[DFT (PBEsol)] Pd12FeTi3 (space group P-6m2), neutral missing Ti atom (site 1 of 2), vs. pure elements, 48 atoms/cell: energy of formation = 4.18 eV
[HSE06 hybrid DFT] MoTiSTe3 (space group P3m1), neutral antisite S on the Mo sublattice, supercell of 54 atoms (remark: doubtful): calculated largest energy gap near the Fermi level = 0.265 eV, calculated HOMO-LUMO gap = 0.265 eV, cell spin magnetic moment = 0.000 Bohr magnetons
[DFT-LDA] SnCu2Br6 (space group R-3), ultrathin sheet, 2-layer: conduction band minimum below the vacuum level = 5.66 eV
[r2SCAN+SOC] Ti2WSiC4 (space group Pm): N(E) within ~0.4 eV of EF = 0.320 states/eV per atom
[r2SCAN+rVV10] Zn3Zr2Hf (space group P4/mmm): ΔHf = -0.30 eV/atom
[SCAN+rVV10] KNaC2 (space group Pnma), (010) surface, 5.4 Å film: conduction band minimum below the vacuum level = 0.65 eV
[HSEsol] In7AgBa2 (space group P-4m2), neutral missing In atom (site 1 of 5), supercell of 30 atoms: N(E) within ~0.4 eV of EF = 0.371 states/eV per atom
[SOGGA11] AgY4SeS2 (space group P2/m), neutral antisite Se on the S sublattice (site 1 of 2), vs. pure elements, 32 atoms/cell (remark: doubtful: it includes the strain energy of another functional's geometry): energy of formation = 0.24 eV
[MACE-MPA-0 (machine-learned potential)] AlCo3Nb2 (space group P63/mmc): V/N = 13.2 A^3/atom
[r2SCAN meta-GGA] Zr5Hf2C7 (space group R-3m), neutral missing Hf atom, supercell of 42 atoms: average outward breathing displacement of the defect's nearest neighbours = 0.137 Å, displacement d_max of the most displaced host atom = 0.144 Å
[HSE06 hybrid DFT] W2Ba3O9 (space group R-3c), Ga incorporated on the W sublattice, 1 of 4 replaced (remark: doubtful): substitutional energy = 8.67 eV
[DFT (PBEsol)] CuCo4Sc5 (space group P4/mmm), (110) surface, 8.7-Å-thick slab: N(E) within ~0.2 eV of EF = 0.898 states/eV per atom